Simulation summary

formula & space group & functional & result & experiment \\
\hline
monoclinic CsPN₂ & No. 15 & rev-vdW-DF2 & theoretical density 4.08 g/cm^3; energy above the convex hull of competing phases -20 meV atom⁻¹ & - \\
rhombohedral Si₃Te₄ & No. 166 & r²SCAN+D4 & theoretical density 5.51 g/cm^3; energy above the convex hull of competing phases 206 meV atom⁻¹; Fermi-level density of states 0.45 per eV per atom & - \\
trigonal Ge₃Te₂Se & No. 164 & r²SCAN+rVV10 & theoretical density 6.21 g/cm^3; energy above the convex hull of competing phases 64 meV atom⁻¹; atomisation energy per atom 3.38 eV per atom & - \\
tetragonal SnIn₄Ca₃ & No. 140 & r²SCAN+rVV10 & theoretical density 5.25 g/cm^3; atomisation energy per atom 3.05 eV per atom; Fermi-level density of states 0.555 per eV per atom & - \\
rhombohedral Al₂S₃ & No. 167 & r²SCAN+rVV10 & theoretical density 2.91 g/cm^3; energy above the convex hull of competing phases 28 meV atom⁻¹; atomisation energy per atom 4.58 eV per atom & density 2.36 g/cm³ (γ); Al2S3 (P61): cohesive energy 4.59 eV per atom (heats of formation) \\
mitrofanovite Pt3Te4 & R-3m & optB86b-vdW & theoretical density 10.92 g/cm^3; energy above the convex hull of competing phases -6 meV atom⁻¹; Fermi-level density of states 0.31 per eV per atom & - \\
CaGeO₃ perovskite & No. 62 & r²SCAN+rVV10 & theoretical density 5.19 g/cm^3; energy above the convex hull of competing phases 45 meV atom⁻¹; atomisation energy per atom 5.52 eV per atom & density 5.17 g/cm³ (perovskite) \\
cubic Pd₂MgSi & No. 225 & DFT (r2SCAN) & theoretical density 7.67 g/cm^3; energy above the convex hull of competing phases 85 meV atom⁻¹; atomisation energy per atom 4.25 eV per atom; Fermi-level density of states 0.35 per eV per atom & - \\
La2Y3Ge4 & P21/c & r²SCAN+rVV10 & theoretical density 6.01 g/cm^3; energy above the convex hull of competing phases -26 meV atom⁻¹; atomisation energy per atom 5.22 eV per atom; Fermi-level density of states 0.49 per eV per atom & - \\
orthorhombic V₂TaC & No. 63 & DFT (r2SCAN) & theoretical density 10.39 g/cm^3; energy above the convex hull of competing phases 56 meV atom⁻¹; atomisation energy per atom 6.67 eV per atom; Fermi-level density of states 0.36 per eV per atom & - \\
Sc7C5 & C2/m & DFT (r2SCAN) & theoretical density 3.66 g/cm^3; energy above the convex hull of competing phases 84 meV atom⁻¹; atomisation energy per atom 6.06 eV per atom; Fermi-level density of states 0.39 per eV per atom & - \\
BaZnSi & P63/mmc & optB86b-vdW & theoretical density 4.84 g/cm^3; energy above the convex hull of competing phases -17 meV atom⁻¹; Fermi-level density of states 0.27 per eV per atom & - \\
orthorhombic Ca₂Si₃ & No. 63 & DFT (r2SCAN) & theoretical density 2.51 g/cm^3; energy above the convex hull of competing phases 42 meV atom⁻¹; atomisation energy per atom 4.10 eV per atom; Fermi-level density of states 0.42 per eV per atom & - \\
tetragonal Bi₃In₅ & No. 140 & DFT (LDA) & theoretical density 9.25 g/cm^3; energy above the convex hull of competing phases 25 meV atom⁻¹; Fermi-level density of states 0.48 per eV per atom & - \\
monoclinic Mg₂SbN₃ & No. 12 & DFT (r2SCAN) & theoretical density 5.49 g/cm^3; energy above the convex hull of competing phases -17 meV atom⁻¹; atomisation energy per atom 3.92 eV per atom & - \\
cubic TlAs & No. 216 & DFT (r2SCAN) & theoretical density 7.54 g/cm^3; energy above the convex hull of competing phases 90 meV atom⁻¹; atomisation energy per atom 2.42 eV per atom; Fermi-level density of states 0.02 per eV per atom & - \\
cubic MnN & No. 216 & DFT (r2SCAN) & theoretical density 5.22 g/cm^3; energy above the convex hull of competing phases 149 meV atom⁻¹; atomisation energy per atom 4.45 eV per atom; Fermi-level density of states 0.69 per eV per atom & - \\
CsCl-type YS & - & DFT (r2SCAN) & theoretical density 5.04 g/cm^3; energy above the convex hull of competing phases 386 meV atom⁻¹; atomisation energy per atom 5.41 eV per atom; Fermi-level density of states 0.33 per eV per atom & YS (Fm-3m): density 4.83 g/cm³ \\
monoclinic Bi₂O₅S & No. 7 & DFT (r2SCAN) & theoretical density 6.87 g/cm^3; energy above the convex hull of competing phases 69 meV atom⁻¹; atomisation energy per atom 4.06 eV per atom & - \\
B2 ScCu & Pm-3m & DFT (r2SCAN) & theoretical density 5.32 g/cm^3; energy above the convex hull of competing phases -36 meV atom⁻¹; atomisation energy per atom 4.23 eV per atom; Fermi-level density of states 0.62 per eV per atom & - \\
cubic GaCo₄AgSe₈ & No. 216 & DFT (r2SCAN) & theoretical density 6.52 g/cm^3; energy above the convex hull of competing phases 12 meV atom⁻¹; atomisation energy per atom 3.59 eV per atom & - \\
KNaO & P4/nmm & DFT (r2SCAN) & theoretical density 2.68 g/cm^3; energy above the convex hull of competing phases 2 meV atom⁻¹; atomisation energy per atom 2.86 eV per atom & - \\
alpha-GaCuO₂ & - & r²SCAN+rVV10 & theoretical density 6.36 g/cm^3; energy above the convex hull of competing phases -10 meV atom⁻¹; atomisation energy per atom 4.77 eV per atom & density 6.034 g/cm³ (X-ray) \\
orthorhombic FeGdB₄ & No. 55 & DFT (r2SCAN) & theoretical density 7.26 g/cm^3; energy above the convex hull of competing phases -2 meV atom⁻¹; atomisation energy per atom 6.10 eV per atom; Fermi-level density of states 0.19 per eV per atom & - \\
rhombohedral Ti₅CN₄ & No. 166 & r²SCAN+rVV10 & theoretical density 5.34 g/cm^3; energy above the convex hull of competing phases 11 meV atom⁻¹; atomisation energy per atom 6.98 eV per atom; Fermi-level density of states 0.39 per eV per atom & - \\
TaWS4 & P-6m2 & optB86b-vdW & theoretical density 7.36 g/cm^3; energy above the convex hull of competing phases 16 meV atom⁻¹; Fermi-level density of states 0.40 per eV per atom & - \\
tetragonal MgLi₂F₄ & No. 91 & r²SCAN+rVV10 & theoretical density 2.75 g/cm^3; energy above the convex hull of competing phases 22 meV atom⁻¹; atomisation energy per atom 4.70 eV per atom & - \\
Sr3Zn8 & Immm & DFT (r2SCAN) & theoretical density 5.20 g/cm^3; energy above the convex hull of competing phases 6 meV atom⁻¹; atomisation energy per atom 1.80 eV per atom; Fermi-level density of states 0.61 per eV per atom & - \\
orthorhombic TlHgBa₃ & No. 63 & r²SCAN+rVV10 & theoretical density 6.50 g/cm^3; energy above the convex hull of competing phases 6 meV atom⁻¹; atomisation energy per atom 2.44 eV per atom; Fermi-level density of states 0.64 per eV per atom & - \\
hexagonal ScAuS₂ & No. 194 & r²SCAN+rVV10 & theoretical density 5.68 g/cm^3; atomisation energy per atom 4.91 eV per atom & - \\
tetragonal LaTlTe₄ & No. 125 & r²SCAN+rVV10 & theoretical density 6.79 g/cm^3; energy above the convex hull of competing phases 23 meV atom⁻¹; atomisation energy per atom 3.67 eV per atom & - \\
monoclinic VCaO₂ & No. 12 & r²SCAN+U & theoretical density 4.36 g/cm^3; energy above the convex hull of competing phases 50 meV atom⁻¹ & - \\